At the r²SCAN level, Ba4ZnCd (P4/mmm) (1 + 1 superlattice) shows a computed band gap of 0.00 eV.
According to OFR2, A15 V3Au has a density of states within about 0.4 eV of the Fermi level of 1.365 states/eV per atom.
At the LDA level, Pd2AuSn (Fm-3m) (remark: doubtful: it includes the strain energy of another functional's geometry) shows a formation energy of -0.38 eV/atom.
At the HSE level, SnGeO4 (Cmmm) shows a density of 6.648 g/cm³, a mean distance to the nearest neighbour of 1.919 Å, a lattice constant a of 6.423 Å, a lattice constant b of 6.540 Å, a lattice constant c of 3.037 Å and a mean distance from Ge to its 6 nearest neighbours of 1.914 Å.